DFT results

We ran HSE06 on Cs4 Hg4 K1 Rb3 Te4 (#16) and found that its mean distance from K to its 8 nearest neighbours is 3.755 Å.